| Formula | Symmetry | Case | Theory | Remark | Result |
|---|---|---|---|---|---|
| ZnCd6S7 | I-4m2, #119 | - | Stillinger-Weber (force field) | without LO-TO splitting | highest zone-center phonon frequency 435 cm-1 |
| platinum disulphide (PtS2) | P-3m1, #164 | -1.5% uniaxial strain along [11-20], other dimensions held | PBE+D3(BJ) | - | mean distance to the nearest neighbour 2.382 Å; shortest distance from S to its first shell of neighbours 2.382 Å; longest distance from S to its first shell of neighbours 2.392 Å |